Compound & Space group & Case & Functional & Remark & Result \\
\hline
the reaction SiHCl3* → SiHCl2* + Cl* on Si-terminated tetragonal WSi2(112) precovered with 6.4 Br per nm² & - & 1.24 nm² cell & r2SCAN+rVV10//rev-vdW-DF2 & the same calculation in rev-vdW-DF2 missed its lab check on clean surfaces' barriers; the surface itself rearranges; the layer rearranges into a higher form than its reference, and a lower one may exist; the layer has a lower arrangement that the search missed; the barrier may be too high, as the path starts above the reactants' lowest state & reverse activation barrier from the separately adsorbed products 1.94 eV \\
BI₃(a) → BI₂(a) + I(a) on the Mo(321) facet & - & - & optB88-vdW//rev-vdW-DF2 & the same calculation in rev-vdW-DF2 missed its lab check; an adsorbate has partly split; the saddle is mainly another motion than the bond's breaking; a reactant or product has no intact minimum; further bonds break past the saddle & activation barrier from the adsorbed reactant 0.17 eV \\
hydroxylated α-cristobalite SiO₂(101) (single silanols, 4.9 OH/nm²) & - & reaction O-Si(SiCl3)Cl2* + NH3 → O-SiCl2(NH2)* + SiHCl3 (co-reactant's ligand exchange; following O-H* + Si2Cl6 → O-Si(SiCl3)Cl2* + HCl; the grafted Si is bonded to one O of the surface; SiCl3 = trichlorosilyl), lateral cell size 1.63 nm² & HSE06-D3(BJ)//r2SCAN+rVV10 with a CCSD(T) cluster correction & not checked against measurements & adsorption energy before reaction (negative if bound) -0.57 eV; reaction energy (from the separated reactants to the separated products) -0.57 eV; reaction energy (from the separated reactants to the adsorbed products, before desorption) -1.12 eV; desorption energy of the gaseous product 0.54 eV \\
amorphous Ga-Zn oxide (Ga:Zn = 1:2) & - & O atom (bonded to 1 Ga and 3 Zn; 2.78 Å from the defect) at an O vacancy with one H 3.8 Å away (charge -1; as H on metal; the missing O was bonded to 2 Ga and 1 Zn; the metals nearest to the vacant site are Zn at 1.7 Å, Ga at 1.8 Å, Zn at 2.1 Å, Zn at 2.4 Å and Zn at 2.8 Å) & HSE06 on r2SCAN geometries & such values missed their lab check; a learned potential made the glass; metals trap two of the electrons, and in HSE06 such forms are almost never as stable as charge +1 & quadrupole coupling C_Q of ¹⁷O -1.84 MHz \\
hydroxylated α-Al₂O₃ (0001) facet with bridge-bonded OH at a surface concentration of 15.3/nm² & - & C atom (in C6H14O3V; bonded to 3 H and C; one of 4 alike) of the adsorbed product of the step O-H* + VO(OiPr)3 → O-VO(OiPr)2* + iPrOH, 0.73 nm⁻² coverage & r2SCAN+rVV10 & the product may have lower forms & bond length C-H 1.09 Å; bond length C-C 1.52 Å; height above the adsorbate-free surface's top heavy atom 4.9 Å \\
one hafnium atom incorporated on the nickel sublattice of NiSi at 5.0 Å below the Ni/Si-terminated (010) face & - & b < a < c setting & rev-vdW-DF2 & this method missed its lab check on pure metals & substitution energy (Hf taken from solid Hf, Ni returned to ferromagnetic solid Ni) 2.16 eV \\
polar orthorhombic (Pca21) HfO2 with Mg on 3.12% of the cation sites and Nb on 6.25% of the cation sites & - & stress-free, one quasi-random Hf29Nb2MgO64 cell, lowest unconstrained path found for polarization reversal in 32 formula units & r2SCAN & not checked against measurements & switching barrier 59.3 meV per formula unit \\
amorphous InGaZnO₄ cooled from the melt at 270 K/ps & - & O atom (bonded to 3 In and 1 Ga; 2.75 Å from the defect) at an O vacancy with one H 2.3 Å away (charge -1; as H on metal; the missing O was bonded to 2 In and 2 Zn; the metals nearest to the vacant site are Zn at 1.6 Å, In at 1.8 Å, Zn at 1.9 Å, In at 2.3 Å and Ga at 3.4 Å) & r2SCAN & such values missed their lab check; a learned potential made the glass; it may ionize in a larger cell; metals trap two of the electrons, and in HSE06 such forms are almost never as stable as charge +1 & quadrupole coupling C_Q of ¹⁷O 3.02 MHz; field-gradient asymmetry η 0.43 \\
bixbyite In₂O₃ & - & magnesium substitutional on indium neighboring a titanium substitutional on indium (Mg_In–Ti_In), charge +1, spin 1/2, on the In site with 6 O at a mean 2.18 Å and the In site with 6 O at a mean 2.19 Å, about C1 symmetry, nucleus: In with 6 O at 2.12 to 2.36 Å, 2.36 Å from the atom with the most spin & PBEsol on HSE06 geometries & a lower, rearranged state exists; the isotropic part lacks core polarization & isotropic ¹¹⁵In hyperfine coupling a -28.4 MHz; axial ¹¹⁵In hyperfine coupling b (A∥ = a + 2b) -1.16 MHz \\
reaction Al(Cp)* → Al* + (Cp)* on Al-terminated Ni2Al3(10-11) & - & - & r2SCAN+rVV10//rev-vdW-DF2 & the same calculation in rev-vdW-DF2 missed its lab check & activation barrier from the adsorbed reactant 0.27 eV; energy of the transition state relative to the gas-phase reactant -1.66 eV \\
pyridine adsorbed on hydroxylated tetragonal SrTiO3(001), SrO-ended, with 3.3 OH that bridge two Sr and 3.3 lattice OH per nm² & - & coverage 0.83 per nm², intact & RPBE-D3//r2SCAN+rVV10 & not checked against measurements; the real surface's reconstruction is left out; the surface is metastable, as it has a lower form & adsorption energy (negative if bound) -0.71 eV \\
Si(111):CH₃ (1 ML, atop every top Si) & - & one impact of a neutral 25 eV Ar atom, θ = 0°, aim point 0.1 Å from the topmost Si atom, impact parameters 0.96 Å to H at 2.3 Å above the top and 0.99 Å to H at 2.3 Å above the top, T = 0 K, at peak force on the projectile & r2SCAN+rVV10 on r2SCAN geometries & not checked against measurements; one trajectory, not a mean & potential energy (relative to the slab at rest and the projectile far away) 8.20 eV \\
formation of SiHCl₂SiCl₃ from SiCl₄ and SiHCl via gas-phase insertion & - & - & r2SCAN-D4//ωB97X-D3(BJ) & - & reaction enthalpy at 298 K -208.4 kJ/mol \\
bare Ir(111) & - & band of the skeletal bend at C bonded to three C and Ru (the higher in wavenumber of 2 such; 2 modes per cell) at the reacting site after the step Ru(EtCp)2 → C14H17Ru* + H* (Ru(EtCp)2 dissociates at a C-H bond of an ethyl's CH3), 1.0 nm² cell & r2SCAN+rVV10 & such values missed their lab check in r2SCAN+rVV10; the product may have lower forms & harmonic wavenumber (intensity-weighted mean) 675 cm-1 \\
AlTi₂C & P6₃/mmc & interstitial nickel atom (Niᵢ) & r2SCAN & - & Bader charge of Ni -2.73 e; magnetic moment of Ni 0 μB; relaxation volume 6.7 Å³; shortest Ni-Al distance 2.20 Å; shortest Ni-Ti distance 2.83 Å \\
rutile TiO₂ & - & palladium substitutional on titanium (Pd_Ti), charge 0, atom: O with 2 Ti at 1.94 to 1.97 Å and 1 Pd at 1.99 Å, 2.0 Å from the defect & PBEsol ΔSCF on r2SCAN geometries & such values missed their lab check & core-level O 1s binding-energy shift (relative to the perfect crystal) 0.21 eV \\
reaction Sc(Me-amd)3* → Sc(Me-amd)2* + Me-amd* on Al/Sc-terminated Al3Sc(111) precovered with 2.0 Me-amd per nm² & - & 2.03 nm² cell, Me-amd: N,N'-dimethylacetamidinate & rev-vdW-DF2 & this method missed its lab check on clean surfaces' barriers; the layer rearranges into a higher form than its reference, and a lower one may exist; it binds differently on the clean surface & energy of the transition state less that on the clean surface, both relative to the gas 2.65 eV \\
polar orthorhombic (space group No. 29) HfO₂ co-substituted with Y (6.25% of cation sites) and Ce (3.12% of cation sites) plus compensating O-site vacancies (1.56% of O sites) & - & no applied stress, one SQS realization with cell contents Hf₂₉Y₂CeO₆₃ & r2SCAN+rVV10 & - & density 10.017 g/cm³; effective polar phonon frequency 301 cm-1 \\
SrZrO₃ perovskite with 1 Mg on Zr sites and 1 oxygen vacancy per 8 f.u. & - & most stable configuration found, fully relaxed, P1 symmetry, pseudocubic a ≤ b ≤ c, clamped single-domain values at 0 K & LDA & the same calculation in r2SCAN+rVV10 missed its lab check & mean static permittivity 27.8; static permittivity along a 31.4; static permittivity along b 26.1; static permittivity along c 26.0 \\
Rh & Fm-3m & free-standing 1.21 nm thick (110) film, 9 atomic layers, with 9.8 F atoms/nm² adsorbed in an ordered layer on the top face & r2SCAN & magnetic here, unlike the bulk, perhaps spuriously & relaxed interlayer spacing (layers 1 and 2 from the top) 1.342 Å; relaxed interlayer spacing (layers 2 and 3 from the top) 1.301 Å; relaxed interlayer spacing (layers 3 and 4 from the top) 1.388 Å \\
diamond (C) & - & substitutional aluminum dopant neighboring a lattice vacancy (Al_C–V_C), total magnetic moment 0 μB for q = +1 and 1 μB for q = 0 & DD-r2SCAN & such values missed their lab check & relaxation energy (charge +1, from the geometry of charge 0) 0.18 eV; Huang Rhys factor (charge +1, from the geometry of charge 0) 2.5; effective phonon energy (charge +1, along the +1/0 configuration coordinate) 72 meV; relaxation energy (charge 0, from the geometry of charge +1) 0.18 eV; Huang Rhys factor (charge 0, from the geometry of charge +1) 2.3; effective phonon energy (charge 0, along the +1/0 configuration coordinate) 77 meV \\
a-InZnO (In:Zn = 1:2) & - & In atom (bonded to 6 O; 3.81 Å from the defect) at an O vacancy holding two H (charge 0; as two H on metals; the missing O was bonded to 2 In and 2 Zn; nearest metals Zn at 1.9 Å, In at 2.4 Å, Zn at 2.6 Å, In at 2.8 Å and Zn at 3.0 Å) & r2SCAN & not checked against measurements; a learned potential made the glass; with the core hole its sign may differ & initial-state In 1s binding-energy shift (relative to its element's mean in the defect-free film) -0.23 eV; initial-state In 1s binding-energy shift (relative to the same atom without the defect) 0.09 eV \\
ZnTe (F-43m) with Cl on 6.25% of the Te sites (1.1×10²¹ cm⁻³) & - & periodic array of neutral dopants, at the undoped r2SCAN+rVV10 lattice, no spin-orbit coupling & r2SCAN & not checked against measurements & theoretical band gap of the undoped host 1.860 eV \\
AlTa₂C & P6₃/mmc & vacancy-mediated migration of potassium, substitutional on the Al site, paired with V_Al & PBEsol on r2SCAN geometries & the same calculation in r2SCAN missed its lab check & activation energy of diffusion at a fixed vacancy concentration 0.52 eV \\